compound  symmetry  functional  calculated energy band gap [eV]
PtS6SnTi  R3, rhombohedral  HSEsol+SOC  1.36
ZrNb  Imma  PBEsol+DMFT  0.00